Computed values

When the etch step (*Ge)2(*GeI)GeI + HI(g) → (*Ge)(*GeI)GeI2 + *GeH (HI breaking the Ge-Ge back bond) on (2×1) Ge(100) with one iodine atom chemisorbed on each atom of the surface dimers (computational cell spanning 1.28 nm² in the surface plane) is calculated with transition-state theory on RPBE//r²SCAN+rVV10 (remark: r2SCAN+rVV10 missed its lab check on barriers; a higher saddle may lie on the way; a lower path may exist), the log₁₀ of the barrier-crossing rate (s⁻¹ per free site) from the gas phase at 25 °C and 1 Torr is -47.3, the log₁₀ of the barrier-crossing rate (s⁻¹ per free site) from the gas phase at 250 °C and 1 Torr is -25.7 and the log₁₀ of the barrier-crossing rate (s⁻¹ per free site) from the gas phase at 600 °C and 1 Torr is -14.1. When the reaction H2(g) + Cl* → H* + HCl(g) (exchange with a surface group; the two bonds swap partners) at a surface Si atom on otherwise H-covered 3C-SiC(001)-2×1 (a neighbouring Si bears H, 1.52 nm² cell) is calculated with transition-state theory on rev-vdW-DF2//r²SCAN+rVV10 (remark: not checked against measurements), the log10 r (r in s⁻¹ per free site), from the gas phase at 1 Torr and 1100 °C is -3.4, the log10 r (r in s⁻¹ per free site), from the gas phase at 1 Torr and 1350 °C is -2.1 and the log10 r (r in s⁻¹ per free site), from the gas phase at 1 Torr and 1600 °C is -1.2.